Computed values

| compound | space group | case | observed | functional | remark | result |
|---|---|---|---|---|---|---|
| rhombohedral ordered In0.5Al0.5N | R-3m | +1.2% biaxial strain in the (0001) plane | - | PET-OMAD-S+D3(BJ) (machine-learned potential) | - | cell volume per atom 10.4 Å^3/atom |
| monoclinic Ca2HfSnO6 | C2/m | on the lattice of Sr2HfSnO6 | - | HSE06+BSE | - | BSE refractive index at 589 nm 2.100 |
| tetragonal Y4RuCo | I422 | - | - | HSE06 | without LO-TO splitting | highest Γ-point phonon frequency 186 1/cm |
| TiMo5IrAg | Pmm2 | - | - | PET-MAD-S 1.6 (machine-learned potential) | - | lowest zone-center optical phonon frequency (negative if imaginary) 83.91 1/cm |
| tetragonal Ti4MoAl3 | I4/mmm | - | - | r2SCAN | - | density of states N(E) averaged over approximately EF ± 0.2 eV 0.794 states/eV per atom |
| Ag2AsPN4 | I-4 | - | - | PBEsol | - | isotropic shear modulus μ (Hill approximation) 60.77 GPa; Young's modulus (Voigt–Reuss–Hill average) 163.0 GPa; highest Γ-point phonon frequency of the simulation cell 939.8 1/cm; mixing enthalpy with respect to I-42d AgPN2 and I-42d AgAsN2 4.545 meV/atom; Poisson's ratio from the Hill-averaged bulk and shear moduli 0.341; aggregate compressional wave velocity VP 6.137 km/s |
| hexagonal Kr | P6_3/mmc | at 2 GPa | - | LDA | - | cell volume per atom 31.9 Å^3/atom |
| rhombohedral NiO | R-3m | -1% uniaxial strain along [1-100] | unstrained NiO (NaCl type, rhombohedrally distorted, R-3m): ordered moment 1.8 μB (for Ni) | PBEsol | - | highest Γ-point phonon frequency of the simulation cell 431.5 1/cm; maximum local spin moment 1.303 Bohr magnetons; elastic strain energy 0.477 meV/atom; uniaxial stress σ (positive in tension) -1.739 GPa |